First-principles data

[HSE06 (partly with r2SCAN force constants) + T-matrix and Boltzmann transport] diamond-cubic germanium (space group Fd-3m), Siᵢ defect, [defect] = 1×10²⁰ cm⁻³, q = +2, ignoring scattering from mobile carriers (remark: the same calculation in r2SCAN missed its lab check on dopants that give free carriers; from a small supercell, whose images affect the defect strongly): loss of lattice thermal conductivity (LTC) at 300 K = 30 %, defect-induced thermal resistivity at 300 K = 6.5 m K/kW
[optB88-vdW//r2SCAN+rVV10] SiOCH, modeled as methylated amorphous SiO₂ with 2.8 Si-CH₃ and 1.4 OH per nm², reaction [C8H17O3P]H* + Ru(EtCp)2 → [C8H17O3P]Ru(EtCp)* + EtCpH (Ru(EtCp)2 = bis(ethylcyclopentadienyl)ruthenium) at a full inhibitor layer of octylphosphonic acid (bound by OctPO3H2 + OH* → PC8H18O3* + H2O; 0.7 per nm²), 1.45 nm² surface unit cell (remark: not checked against measurements; one patch of a glass that a learned potential made; the slab may have a lower form): reaction energy from the separated reactants to the adsorbed products = -0.19 eV
[optB88-vdW//rev-vdW-DF2] loss of one F atom from adsorbed Ti(NH₃)F to the N/Ti-terminated TiN(100) surface, leaving Ti(NH₃)* and F* (remark: this method puts whole depositions too far uphill): ΔE of reaction with adsorbates at infinite separation = 1.15 eV
[DD-PBE0] interstitial H in amorphous In-Ga-Zn-O with an In:Ga:Zn atomic ratio of 1:1:2, electron chemical potential at the CBM, ½H₂ as the reservoir (remark: a learned potential made the glass; not checked against measurements; some of its traps are shallow in r2SCAN, and may ionise in a larger cell): standard deviation of the defect formation energy across sites (q = -1) = 0.39 eV